DFT results

Calculations on TaAl4 (R-3m) with optB88-vdW yield a calculated electronic band gap of 0.00 eV.
Calculations on Zn3PdAg (C2/c) (at 5 gigapascals) with r2SCAN+D3(BJ)+SOC yield a calculated electronic band gap of 0.00 eV.
With r2SCAN, we obtain for NaRhSe2 (R3m) (on the lattice of AgRhSe2) a calculated electronic band gap of 0.99 eV.
Calculations on ordered SrSe0.8Te0.2 (Immm) (at the lattice parameters of Ba5Se4Te) with DD-r2SCANH yield a calculated electronic band gap of 3.73 eV.